| Compound | Case | Functional | Sn–O(carboxyl) Wiberg bond index | Lowest Sn–OH Wiberg bond index | Largest Sn–O(hydroxo) Wiberg bond index | WBI(Sn–OH₂) |
|---|---|---|---|---|---|---|
| aqueous [Sn(C3H2O4)(OH)2(H2O)2] | octahedral, singlet, ligand bound by 2 carboxyl O; ligand, in any protonation state: malonate | ωB97M-V/SMD//B3LYP-D4 with no outer waters | 0.46 | 0.64 | 0.66 | 0.31 |